crystal & space group & system & functional & remark & result \\
\hline
monoclinic GaAl$_{4}$Sb$_{2}$N$_{3}$ & No. 5 & - & r2SCAN & - & average nearest-neighbor distance at the 4-coordinate Sb site 2.689 Å \\
Ta2Ru & P-3m1 & - & PBEsol & - & average volume per atom 16 Å3/atom \\
tetragonal ZrAuAl$_{2}$ & No. 123 & - & r2SCAN & - & average volume per atom 17 Å3/atom \\
hexagonal NbTaRuC & No. 187 & - & r2SCAN+SOC & - & DOS near E$_{F}$ (about ±0.2 eV) 0.569 states/eV per atom \\
orthorhombic IrAl$_{3}$ & No. 63 & - & r2SCAN & - & calculated density 7.602 g cm⁻³; mean distance to the closest neighbouring atom 2.571 Å; cell parameter a 2.991 Å; unit-cell parameter b 9.482 Å; c 8.416 Å; average nearest-neighbor distance at the 9-coordinate Ir site 2.598 Å \\
cubic IrPd$_{3}$ & No. 221 & - & SevenNet-0 (machine-learned potential) & - & average volume per atom 15 Å3/atom \\
Y2SSe2 & R-3m & on the lattice of Bi2SSe2 & HSE06+D3 & - & computed band gap E$_{g}$ 2.6 eV \\
monoclinic cesium bisulfide & No. 11 & +1% biaxial strain parallel to (010) & DD-RSH-CAM & - & computed E$_{g}$ (direct) 6.013 eV \\
cubic HfCo$_{3}$B & No. 221 & - & HISS & without LO-TO splitting & ω$_{max}$(Γ) 693 cm-1 \\
rhombohedral YZr$_{2}$ & No. 166 & - & r2SCAN & - & phonon-induced electrical resistivity parallel to the basal plane at 300 K 116.9 uOhm cm; c-axis ρ$_{e}$-ph at 300 K 108.7 uOhm cm; λ 1.201; electronic mean free path at T = 300 K 1.566 nm \\
monoclinic KMgCuS$_{2}$ & No. 13 & shear strain of +4.5% between the [001] and [010] directions & PBEsol & - & average high-frequency dielectric constant 4.481; mean long-wavelength refractive index 2.117 \\
orthorhombic SrCa$_{3}$S$_{4}$ & No. 65 & - & v2-sregTM & doubtful & CBM effective mass 0.42 m_e \\
ZrTiZn4 & F-43m & +2.25% biaxial strain in the (001) plane & BLYP & - & magnetic moment per atom 0.3 Bohr magnetons per atom \\
tetragonal Cd$_{6}$S$_{3}$Se$_{2}$Te & No. 115 & - & PBEsol & - & computed E$_{g}$ (direct) 0.417 eV \\
tetragonal AgScSe$_{2}$ & No. 122 & in the AgInSe$_{2}$ lattice & HSE06 & - & computed band gap E$_{g}$ 2.7 eV \\
orthorhombic AgCuZn$_{2}$ & No. 59 & in the PdCuZn$_{2}$ lattice & r2SCAN+SOC & - & DOS near E$_{F}$ (about ±0.4 eV) 0.248 states/eV per atom \\
orthorhombic VWRhNi & No. 47 & - & LDA & - & computed band gap E$_{g}$ 0.0 eV \\
tetragonal CaZnSi & No. 129 & - & r2SCAN & - & formation enthalpy -0.5 eV/atom \\
In2Ga3N5 & R3m & - & PET-OMAD-S (machine-learned potential) & - & bulk modulus 154 GPa \\
cubic gallium orthoniobate & No. 216 & [110] axis strained uniaxially by -0.75% & PBEsol & - & total energy per atom referenced to zero strain 0.223 meV per atom; uniaxial stress (tension positive) -0.379 GPa \\
monoclinic Rb$_{2}$GeSeTe & No. 11 & in the K$_{2}$GeSeTe lattice & PBEsol & - & computed E$_{g}$ (direct) 1.264 eV \\
tetragonal Ca$_{3}$MgCu$_{2}$ & No. 123 & -0.5% biaxial strain parallel to (100) & PET-OMat-S (machine-learned potential) & without LO-TO splitting & ω$_{max}$(Γ) 199 cm-1 \\
monoclinic PdPtAgS$_{3}$ & No. 12 & - & PBEsol & - & speed of sound (shear waves, polycrystal) 1.690 km s⁻¹; Debye temperature from elastic constants 216.8 K \\
rhombohedral Sb$_{4}$Se$_{3}$ & No. 166 & ε = +2% along [1$\bar{1}$00], all other strain components zero & optPBE-vdW & - & lowest optical phonon frequency at Γ (imaginary shown as negative) 21.76 cm-1 \\
CuZnHgBTe4 & I-4 & - & MS1 & - & computed band gap E$_{g}$ 0.5 eV \\
orthorhombic B$_{3}$As$_{2}$Sb & No. 44 & - & HSE06 & - & computed E$_{g}$ (direct) 2.047 eV \\
orthorhombic NiSi$_{2}$P$_{3}$ & No. 44 & ε = +3% along [100], all other strain components zero & PBEsol & - & DOS near E$_{F}$ (about ±0.2 eV) 0.275 states/eV per atom; uniaxial stress (tension positive) 4.898 GPa \\
rhombohedral Hg$_{4}$Se$_{3}$Te & No. 160 & +2.4% biaxial strain parallel to (11$\bar{2}$0) & HSE06 & - & average volume per atom 32 Å3/atom \\
NaGaSe2 & I-42d & - & r2SCAN & - & cell parameter a 6.635 Å; c 9.601 Å; calculated density 3.940 g cm⁻³; mean distance to the closest neighbouring atom 2.531 Å; average distance from Ga to its 4 nearest neighbors 2.409 Å \\
tetragonal YFeB & No. 129 & - & r2SCAN+rVV10 & - & average volume per atom 16 Å3/atom \\
orthorhombic Cu$_{2}$SnTe$_{3}$ & No. 44 & - & LDA+U & - & DOS near E$_{F}$ (about ±0.2 eV) 0.113 states/eV per atom \\
KYTe2 & P-3m1 & - & SG4 & - & bulk modulus 29 GPa \\